First-principles data

HSEsol gives the (100) surface plane of Hf2B3 (Cmcm) (6.9 Å thick) an electronic density of states near the Fermi level (within about 0.2 eV) of 0.405 states/eV per atom.